Computed values

Crystal & Space group & Case & Theory & Remark & Result \\
\hline
Ge•(Si₂Ge) dangling bond near the relaxed Si$_{0.75}$Ge$_{0.25}$(001)/SiO$_{2}$ boundary & - & 0.9 Å into the Si0.75Ge0.25 from interface 1, total charge +1, reaction: Ge-H + H in a bond of the channel → bare Ge + H2 & hybrid DFT (HSE06) & one path at one site in one model; this method missed its lab check & relative IS energy (reference: neutral dangling bond alone + H$_{2}$ gas + hole at E$_{v}$ of Si$_{0.75}$Ge$_{0.25}$) -0.51 eV; ΔE of the transition state vs. lone neutral DB, free H$_{2}$ and one hole at E$_{VBM}$(Si$_{0.75}$Ge$_{0.25}$) 0.60 eV; ΔE of the final state (reference: dangling bond alone at q = 0, free H$_{2}$, one hole at the Si$_{0.75}$Ge$_{0.25}$ VBM) 0.18 eV \\
Ruddlesden-Popper Ba3Sn2O7 & - & stress-free, space group I4/mmm, the ideal Ruddlesden-Popper cell's axes a ≤ b & DFT-PBEsol & not checked against measurements & mean interoctahedral B–X–B bond angle 178.8 deg \\
AlI* on Cu(111) & - & - & RPBE//rev-vdW-DF2 & the same calculation in rev-vdW-DF2 missed its lab check & adsorption energy, with more negative values meaning stronger binding -1.81 eV; reaction energy of formation from solid aluminum, gaseous HI and gaseous H$_{2}$ -1.40 eV \\
tetragonal Al$_{2}$Au$_{2}$Sr & P4/nmm & crystal structure from r2SCAN & LAK + Boltzmann transport with a constant mean free path & not checked against measurements & [ρ(B) − ρ(0)]/ρ(0) (orbital, B ⊥ J, mean of three axes, Bλ = 100 T nm) 2.8 %; [ρ(B) − ρ(0)]/ρ(0) (orbital, B ⊥ J, mean of three axes, Bλ = 1000 T nm) 87 %; longitudinal orbital magnetoresistance Δρ/ρ at Bℓ = 100 T nm, averaged over three axes 1.3 %; longitudinal orbital magnetoresistance Δρ/ρ at Bℓ = 1000 T nm, averaged over three axes 18 % \\
the transition state of the gas-phase ligand exchange ScCl3 + SiH2Cl2 → ScHCl2 + SiHCl3 & - & singlet path, step 1 of 2 & ωB97X-D3(BJ) & - & length of the Sc–Cl bond that is cleaved in the reaction 2.47 Å; Mayer bond order of the reaction's scissile Sc–Cl bond 0.57; length of the Si–H bond that is cleaved in the reaction 1.55 Å; Mayer bond order of the reaction's scissile Si–H bond 0.69; d(Sc–H) for the bond formed by the reaction 2.05 Å; Mayer bond order for the scandium–hydrogen bond established in the course of the reaction 0.22 \\
zinc-blende GeSi & F$\bar{4}$3m & substitutional K on the Si site & hybrid DFT (HSE06) & this charge state isn't settled & minimum K–Ge interatomic distance in charge state -2 2.94 Å; K displacement from the ideal lattice site, charge state -2 1.35 Å \\
amorphous InGaZnO_x (In/Ga/Zn molar ratio 10/1/1) & - & O atom (bonded to 3 In and 1 Ga; 3.49 Å from the defect) at interstitial H (charge -1; as a hydroxyl; nearest metals In at 2.6 Å, Ga at 2.6 Å, Ga at 2.8 Å, In at 2.8 Å and In at 3.1 Å) & DFT (r2SCAN) & such values missed their lab check; a learned potential made the glass; it may ionize in a larger cell; metals trap two of the electrons, and in HSE06 such forms are almost never as stable as charge +1; includes a lasting rearrangement of the glass & ¹⁷O C_Q 1.88 MHz; electric field gradient asymmetry parameter 0.42 \\
rutile germanium(IV) oxide & - & substitutional Sb on the Ge site, charge state +1, free-carrier scattering neglected, directionally averaged & HSE06 (partly with r2SCAN force constants) + T-matrix and Boltzmann transport & the same calculation in r2SCAN missed its lab check on dopants that give free carriers; the defect's scattering is probably a little low & phonon thermal conductivity at 300 K and a defect density of 1 × 10¹⁷ cm⁻³ 52.5 W/m-K; 300 K lattice thermal conductivity at a defect density of 1E18 cm-3 52.4 W/m-K; 300 K lattice thermal conductivity at a defect density of 1E19 cm-3 51.9 W/m-K; κ$_{L}$ at 300 K with 1 × 10²⁰ defects/cm³ 48.1 W/m-K; lattice thermal conductivity κ$_{L}$ (300 K, 1e21 defects/cm³) 32.8 W/m-K \\
zinc blende GaN with Zn on 25% of the cation sites and Ti on 25% of the cation sites & - & stress-free, one quasi-random Ga24Zn12Ti12N48 cell & r2SCAN+rVV10 & - & effective coordination number (ECN) of Ga 3.9; average bond length of Ga 1.945 Å; effective coordination number (ECN) of Ti 3.9; average bond length of Ti 1.922 Å; effective coordination number (ECN) of Zn 3.9; average bond length of Zn 2.020 Å \\
gas-phase reaction SiH3(GeH3) → SiH2 + GeH4 & - & - & ωB97M-V & - & magnitude of the imaginary vibrational frequency at the first-order saddle point 400 1/cm; internuclear distance of the partially broken Si-H bond in the activated complex 1.659 Å; internuclear distance of the partially broken Si-Ge bond in the activated complex 2.496 Å; r‡(Ge···H), forming 1.784 Å \\
bare (0001) surface of α-Al$_{2}$O$_{3}$ & - & ordered monolayer of the amine C18H39N (R-NH2 → RNH2*, R = octadecyl), areal density 5.11 nm⁻², 1-molecule supercell & r2SCAN+rVV10 on rev-vdW-DF2 geometries & this kind of calculation missed its lab check; such changes were mostly too negative & ΔΦ (vacuum level shift, no band bending) -3.66 eV \\
the gas-phase dissociative electron attachment e⁻ + TaH2F2 → TaHF2⁻ + H & - & - & ωB97M-V//ωB97X-D3(BJ) & not checked against measurements & thermochemical threshold at 0 K 2.25 eV \\